DFT results

DFT-LDA gives Ta₃In [P4/mmm] (remark: doubtful: it includes the strain energy of another functional's geometry) a formation enthalpy of 0.03 eV/atom.
HSE gives TiIrRhPt [Pmmm] (ε_[100] = -3%, uniaxial) (remark: without LO-TO splitting) a top zone-centre optical mode of 241 cm^-1.
GGA-PBEsol gives Li₂MgZnN₂ [R3m] a theoretical Eg^dir of 1.410 eV.
HSE predicts that Gd₂N [R3̄m] has a net magnetization of 5.08 μB/atom.
HSE predicts that Cu2CdSiSe2Te2 [C2] has a unit-cell edge length a of 12.79 Å, a lattice constant b of 5.964 Å, a c-axis length of 5.948 Å, a crystal density of 5.563 g/cc, a mean nearest-neighbour (NN) spacing of 2.447 Å and a lattice parameter β (conventional cell) of 116.4 °.
r2SCAN+SOC gives ZnCuAg4 [C2/m] a volume of 15.8 Å^3/atom.
DFT-LDA predicts that BaCu₂O₂ [I4₁/amd] (+3% shear deformation between [100] and [001]) has an E_strain of 0.725 meV atom⁻¹ and a shearing stress (τ) of 0.485 GPa.
HSE06+D3 predicts that Sc2H2IBr3 [P3m1] has a volume of 20.8 Å^3/atom.
PET-OMat-S (machine-learned potential) gives Rb₂SnCl₂I₄ [C2/m] a lowest optical phonon frequency at Γ (imaginary shown as negative) of 10.89 cm^-1.
Experiment gives unstrained GaN (zincblende, F-43m) a band gap of 3.3 eV (0 K, direct). HSE predicts that zinc blende GaN [F4̄3m] (-1.6% isotropic strain within the (001) plane) has a theoretical Eg^dir of 3.060 eV.
GGA-PBEsol predicts that VMnSi₂ [F4̄3m] has a net magnetization of 0.19 μB/atom.
r²SCAN predicts that CaCd₂Zn₂Te₅ [R3m] (ε_[0001] = -0.75%, uniaxial) has a volume of 33.9 Å^3/atom.
GGA-PBEsol predicts that TiSiO₄ [Pnc2] has a bulk modulus B of 263 GPa.
PET-MAD-S 1.6 (machine-learned potential) predicts that ZrNb₂W₃ [P4/mmm] (at the lattice parameters of MoNb₂W₃) (remark: without LO-TO splitting) has a top zone-centre optical mode of 236 cm^-1.
HSEsol gives Ba2Ag6SnPb [Amm2] an average DOS within approximately ±0.4 eV of the Fermi level of 0.321 states/eV per atom.
HSE12 predicts that MnMoAl [P4/nmm] has an average DOS within approximately ±0.2 eV of the Fermi level of 0.516 states/eV per atom, a Voigt–Reuss–Hill shear modulus of 99.55 GPa, a Young's modulus (Voigt–Reuss–Hill average) of 252.9 GPa, a c11 of 350.9 GPa, a c12 of 52.80 GPa and a c13 of 141.9 GPa.